{"compound": "rhombohedral HgZn₄S₂Te₃", "space_group": "R3m", "system": "(0001)-plane biaxial strain: +1%", "method": "PET-OMAD-S (machine-learned potential)", "ΔE vs. the undeformed cell [meV/atom]": 1.386, "average in-plane stress (tensile positive) [GPa]": 0.878}
{"compound": "Rb2Sc2P2S", "space_group": "I4/mmm", "method": "PET-MAD-S 1.6 (machine-learned potential)", "minimum optical phonon frequency ω_min at the Γ point (imaginary modes negative) [1/cm]": -30.04}
{"compound": "monoclinic HfGeN₂O", "space_group": "Cc", "method": "HSE06", "shortest O–neighbor distance in the first coordination shell [Å]": 1.754, "maximum first-shell bond length around oxygen [Å]": 1.922}
{"compound": "scheelite-type CaSeO₄", "method": "PBEsol+D3(BJ)", "electron band mass [m_e]": 0.55}
{"compound": "tetragonal copper indium gallium sulfide (Cu₂InGaS₄)", "space_group": "I4̄2m", "method": "PET-OMAD-S (machine-learned potential)", "bulk modulus B_0 [GPa]": 78}
{"compound": "Fe4Pt4Ni", "space_group": "I4/mmm", "method": "LDA", "density of electronic states g(E) within roughly 0.2 eV on either side of the Fermi level [states/eV per atom]": 1.161, "spin polarisation in the vicinity of the Fermi level [%]": -37.58, "highest spin magnetic moment among all atomic sites [μ_B]": 2.693}
{"compound": "trigonal Ca₂AsI", "space_group": "P3m1", "system": "+1.12% shear deformation between [0001] and [11̄00]", "method": "PBEsol+D3(BJ)+SOC", "remark": "doubtful", "electron band mass [m_e]": 0.75}
{"compound": "tetragonal WFe₂Ni intermetallic", "space_group": "P4/mmm", "method": "PET-OMat-S (machine-learned potential)", "volume [Å³/atom]": 11.7}